Simulation summary

r2SCAN+rVV10 gives tetragonal (P42/nmc) ZrO2 with Tb on 6.25% of the cation sites and compensating vacancies on 1.56% of the O sites (stress-free, one quasi-random Zr30Tb2O63 cell) (remark: this method missed its lab check) an energy relative to the polar orthorhombic Pca2_1 phase of -3.0 meV per formula unit.
rev-vdW-DF2 predicts that the reaction RhCl(CO)2* → Rh(CO)2* + Cl* on Si-terminated MnP-type RhSi(011) (axes b < a < c) precovered with 7.6 Cl per nm² (1.58 nm² cell) (remark: the layer rearranges into a higher form than its reference, and a lower one may exist) has a dTS(Rh-Cl), breaking bond of 3.03 angstrom, a TS imaginary mode frequency with a frozen slab (absolute value) of 42 1/cm, a transition-state net Bader charge of the adsorbate of -0.98 e and a ZPE correction to the forward barrier of -0.02 eV.
DFT-r2SCAN predicts that V_O near the SiO2/Si0.75Ge0.25(001) interface, Si0.75Ge0.25 strained to Si (5.7 Å into the amorphous SiO2 from interface 1, total charge 0, reaction: Si-Si + HF → Si-F + H-Si) (remark: one path at one site in one model; not checked against measurements) has a reverse barrier of 3.76 eV.
DFT-r2SCAN predicts that Si at the Σ5 (210)[001] symmetric tilt grain boundary in fcc Al (one solute atom per 0.89 nm²) (remark: only its sign was checked against measurements) has a solute-induced change in the work of separation per solute atom in the Rice-Wang model, lowest-energy site on either fracture surface (negative = embrittling) of -0.24 eV and a ΔW_sep per unit area with the solute on its preferred fracture surface, at the most stable site of -0.04 J/m².
HSEsol gives beryllium incorporated on the silicon sublattice complexed with scandium incorporated on the silicon sublattice (BeSi–ScSi) in 4H-SiC (lowest-energy structure taken separately for each charge) (remark: not checked against measurements) a relaxation volume of the defect with charge -2, electron chemical potential at the VBM of 7.4 Å^3, a relaxation volume for q = -2, EF at the CBM of 6.7 Å^3, a linear strain dependence of the formation energy under in-plane biaxial tension on (001), defect charge -2, Fermi level pinned at the valence band edge of -233 meV/%, a strain sensitivity of the defect formation energy under [100] uniaxial tensile stress, signed minimum over orientations (q = -2, Fermi level at VBM) of -92 meV/% and a maximum strain derivative of the defect formation energy over orientations, uniaxial tension along [100], charge state -2, Fermi level at the VBM of -90 meV/%.
HISS gives fluorine incorporated in place of oxygen in an amorphous oxide of In, Ga and Zn in the atomic ratio 2:3:1 (local environment of the original O: Ga–O 1.88 and 2.02 Å, Zn–O 2.12 Å, In–O 2.22 Å) (remark: a learned potential made the glass; not checked against measurements; one site in one model; includes a lasting rearrangement of the glass) an energy change on filling the oxygen vacancy from ½F2 (charge 0 before and +1 after, Fermi level at the conduction band edge, negative if favourable) of -5.20 eV and an energy change on filling the oxygen vacancy from ½F2 (charge +2 before and +1 after, Fermi level at the conduction band edge, negative if favourable) of -5.22 eV.
DFT-HSE06 predicts that magnesium incorporated on the hafnium sublattice complexed with nitrogen incorporated on the oxygen sublattice (MgHf–NO) in ordered Hf0.5Zr0.5O2 [Pc, #7] (polar orthorhombic phase, Hf and Zr in alternate (001) planes, charge +2, spin 1/2, on the O site with 2 Hf and 1 Zr at a mean 2.11 Å, about C1 symmetry, nucleus: Mg with 6 O at 1.93 to 2.33 Å and 1 N at 2.30 Å, part of the defect, 2.3 Å from the atom with the most spin) (remark: the isotropic part lacks core polarization) has a ²⁵Mg isotropic hyperfine coupling constant of 1.66 MHz and an anisotropic ²⁵Mg hyperfine coupling constant b (A∥ = a + 2b) of 0.18 MHz.
LAK on r2SCAN geometries gives an O atom (bonded to 2 Ga; to 3 Ga without the defect; 2.44 Å from the defect) at an O vacancy holding one H (charge -1; as H on metal; the missing O was bonded to 3 Ga and 1 Zn; nearest metals Ga at 1.5 Å, Ga at 1.8 Å, Zn at 2.2 Å, Ga at 2.4 Å and Zn at 3.4 Å) in amorphous In-Ga-Zn oxide (In:Ga:Zn = 1:4:1) (remark: such values missed their lab check; a learned potential made the glass; it may ionize in a larger cell; metals trap two of the electrons, and in HSE06 such forms are almost never as stable as charge +1) a C_Q(¹⁷O) of -6.28 MHz.